Simulation summary

formula  system  method  remark  result
brookite TiO2(100) (Pbca, free-standing slab, 6 cation layers)  3 adsorbed HF per face per 28 Å² surface unit cell, indices based on a 9.2 × 5.4 × 5.1 Å unit cell  r2SCAN+rVV10  not checked against measurements; some molecules are loosely bound and turn easily; sensitive to the arrangement of H; the k-mesh can miss a band edge  electron affinity measured from the bulk E_C to the mean of the two surface vacuum levels 5.25 eV
single Ru adatom on Cu(100) with 0.25 ML Si substituted into the top layer  -  r2SCAN+rVV10  the adatom is metastable, as it's lower once it enters or rearranges the surface; functionals disagree on its spin; the added element's arrangement is assumed  energy change for site exchange with a surface atom -1.052 eV